Calculated properties

| formula | symmetry | functional | remark | energy of mixing from NaKCl2 and NaKH2 in the P4/mmm structure [meV/atom] |
|---|---|---|---|---|
| NaKHCl | No. 119 | HSE06 | doubtful: it includes the strain energy of another functional's geometry | 28.97 |